Computed values

Within r2SCAN+rVV10, HgCd2In2Br6 (space group P2/m) is found to have a formation energy of -0.8 eV/atom.
Y3RuIn3Sn2 (space group P-62m) was studied in r²SCAN, where its reflectance (450 nm) equals 56 %, its reflectance (550 nm) equals 46 %, its reflectance (633 nm) equals 47 % and its reflectance (650 nm) equals 47 %.
Al3Fe2La (space group P6/mmm) was studied in r²SCAN, where its absorption of a small sphere in water (400 to 700 nm) equals 16 μm²/μm³ and its absorption of a small sphere in water (700 to 1350 nm) equals 5.8 μm²/μm³.
Cu2Pd7Sr3 (space group R-3m) was studied in r²SCAN, where its formation energy equals -0.5 eV/atom.
CoYGe2 (space group Cmcm) was studied in r²SCAN, where its volume equals 18 Å³/atom.
Within r²SCAN, Zn5Nb (space group Cmmm) is found to have a nearest neighbours (Zn–Zn) of 2.54 Å and a nearest neighbours (Nb–Zn) of 2.71 Å.
NiHf6P2 (space group P-62m) was studied in r²SCAN (remark: metallic, and in good metals electrons carry most of the heat), where its bulk over shear modulus equals 1.74, its longitudinal sound speed equals 4.67 km/s, its transverse sound speed equals 2.66 km/s, its mean sound speed equals 2.96 km/s, its Debye temperature equals 336 K and its minimum lattice thermal conductivity equals 0.81 W/(m K).
InAu6Sr12 (space group Im-3) was studied in r²SCAN, where its interband ε2 (0.5 eV) equals 69, its interband ε2 (0.75 eV) equals 40, its interband ε2 (1 eV) equals 33, its interband ε2 (1.25 eV) equals 15, its interband ε2 (1.5 eV) equals 13 and its interband ε2 (2 eV) equals 12.
Within r²SCAN, MgMnCu4Al2 (space group I41/amd) is found to have a magnetic moment of 0.0 μB/atom.
Within r²SCAN, YNb2B6 (space group P6/mmm) is found to have an electrons per atom (filled shells, Y 4d) of 2.3, a band centre from the Fermi level (filled shells, Y 4d) of -4.45 eV, an electrons per atom (filled shells, Nb 4d) of 4.0, a band centre from the Fermi level (filled shells, Nb 4d) of -3.89 eV, an electrons per atom (filled shells, B 2p) of 2.4 and a band centre from the Fermi level (filled shells, B 2p) of -5.19 eV.
Within r²SCAN, Bi2SnTi6 (space group P-62m) is found to have a states at the Fermi level per eV per atom of its element (Ti 3d) of 0.53, a states at the Fermi level per eV per atom of its element (Sn 5s) of 0.002, a states at the Fermi level per eV per atom of its element (Sn 5p) of 0.028, a states at the Fermi level per eV per atom of its element (Bi 6s) of 0.001 and a states at the Fermi level per eV per atom of its element (Bi 6p) of 0.030.
AlZn2V (space group P4/mmm) was studied in r²SCAN, where its nearest neighbours (V–Al) equals 2.67 Å and its nearest neighbours (Zn–Zn) equals 2.67 Å.